r2SCAN+rVV10 predicts that P-6m2 WC(10-10) on R-3m MgCN2(01-12) (remark: this method failed a lab check: work of separation) has an interface separation energy of 0.74 J/m2.

r2SCAN+rVV10 gives the interface between Os (0001) and B-terminated aluminium diboride-type NbB2 (0001) a work of interfacial separation per unit area of 4.75 J/m2, a W_adh (upper limit 2 × metal surface energy) of 4.75 J/m2, a contact angle θ of 72 ° and a vertical distance across the interface of 1.92 angstrom.

r2SCAN+rVV10 gives BN (110) (F-43m) covered by AlB2 (10-11) (P6/mmm) (remark: this method failed a lab check: work of separation) an interface separation energy of 1.65 J/m2.

r2SCAN+rVV10 predicts that Pnma TiSi(110) on C2/c Al2Ge2O7(100) (remark: this method failed a lab check: work of separation) has an interface separation energy of 1.52 J/m2.

r2SCAN+rVV10 predicts that the interface between Cu3Au (111) and C (110) (diamond type) (remark: this method failed its lab check) has a work of interfacial separation per unit area of 2.69 J/m2 and a W_adh (upper limit 2 × metal surface energy) of 2.69 J/m2.

r2SCAN+rVV10 predicts that the interface between Al (111) and paratellurite-type TeO2 (101) (remark: the interface didn't stay intact; this method failed its lab check) has a work of interfacial separation per unit area of 2.34 J/m2, a W_adh (upper limit 2 × metal surface energy) of 2.06 J/m2 and a contact angle θ of 0 °.

r2SCAN+rVV10 predicts that AgMg(110) on ReB2(10−10) (rhenium diboride structure) has a work of interfacial separation per unit area of 3.05 J/m2, a W_adh (upper limit 2 × metal surface energy) of 2.18 J/m2, a contact angle θ of 0 ° and a vertical distance across the interface of 2.01 angstrom.

r2SCAN+rVV10 predicts that the interface between Mg (0001) and orthorhombic perovskite-type LaScO3 (001) (remark: this method failed a lab check: a work of adhesion's change between two substrates) has a work of interfacial separation per unit area of 1.01 J/m2, a W_adh (upper limit 2 × metal surface energy) of 1.01 J/m2 and a contact angle θ of 59 °.

r2SCAN+rVV10 predicts that MgGeAs2 (110) (I-42d) covered by ZrGe (110) (Pnma) (remark: this method failed a lab check: work of separation) has an interface separation energy of 1.50 J/m2.

r2SCAN+rVV10 predicts that NbRu (111) (P4/mmm) covered by NiAl (110) (Pm-3m) has an interface separation energy of 4.20 J/m2, a shortest interfacial contact distance of 2.42 angstrom and a contact potential difference (CPD) of 0.49 eV.

r2SCAN+rVV10 gives Pb(001) on TaN-ended Ta2N(−12−11) (ε-Fe2N structure) a work of interfacial separation per unit area of 1.81 J/m2, a W_adh (upper limit 2 × metal surface energy) of 0.93 J/m2, a contact angle θ of 0 ° and a vertical distance across the interface of 2.35 angstrom.

r2SCAN+rVV10 gives CrN (100) (Fm-3m) covered by Ta2B (001) (I4/mcm) (remark: this method failed a lab check: work of separation) an interface separation energy of 4.27 J/m2.

r2SCAN+rVV10 gives KLaTe2 (10-14) (R-3m) covered by LaBi (100) (Fm-3m) (remark: this method failed a lab check: work of separation) an interface separation energy of 0.97 J/m2.

r2SCAN+rVV10 predicts that the interface between Cu3Au (111) and rock salt-type TiN (110) has a work of interfacial separation per unit area of 2.65 J/m2, a W_adh (upper limit 2 × metal surface energy) of 2.65 J/m2, a contact angle θ of 51 ° and a vertical distance across the interface of 2.14 angstrom.

r2SCAN+rVV10 gives CdSe (110) (F-43m) covered by LaAlO3 (11-20) (R-3c) an interface separation energy of 0.74 J/m2, a shortest interfacial contact distance of 2.22 angstrom and an interfacial dipole of -0.41 eV.

r2SCAN+rVV10 predicts that Zr3O (10-11) (R-3c) covered by TbMg (110) (Pm-3m) has an interface separation energy of 2.41 J/m2, a shortest interfacial contact distance of 2.37 angstrom and a contact potential difference (CPD) of 0.49 eV.